WC run on MgZr2Ge (P4/mmm) finished: density of states within about 0.2 eV of the Fermi energy = 0.841 states/eV per atom, mean Fermi speed = 3.721 10⁵ m/s
r2SCAN+SOC run on YC (Cmcm), on the lattice of YB finished: density of states within about 0.2 eV of the Fermi energy = 0.497 states/eV per atom, mean Fermi speed = 4.476 10⁵ m/s
DFT-LDA run on Pt2S2SeTe (Pm), [010]–[100] shear strain: +2.25% finished: density of states within about 0.2 eV of the Fermi energy = 0.250 states/eV per atom
HSE06 hybrid DFT run on RhPd (P3m1) finished: density of states within about 0.2 eV of the Fermi energy = 1.009 states/eV per atom, mean Fermi speed = 3.838 10⁵ m/s
LDA (VWN) run on Sc2CH2 (P-3m1), -0.5% (0001) biaxial strain finished: density of states within about 0.2 eV of the Fermi energy = 0.148 states/eV per atom
N12 run on GaGe2Sb (I-42d) finished: density of states within about 0.2 eV of the Fermi energy = 0.028 states/eV per atom
DFT (PBEsol) run on HfV3CN2 (Imm2) finished: density of states within about 0.2 eV of the Fermi energy = 0.615 states/eV per atom, G_VRH = 145.5 GPa, VRH-averaged elastic modulus E = 366.0 GPa, νH = 0.257, longitudinal sound speed in the polycrystalline material = 7.297 km/s, polycrystalline shear wave velocity = 4.171 km/s
PBEsol+SOC run on Co2AlNi2 (C2/m) finished: density of states within about 0.2 eV of the Fermi energy = 1.112 states/eV per atom, highest spin magnetic moment among all atomic sites = 1.284 μB, largest magnitude of the atomic orbital moment μL = 0.070 μB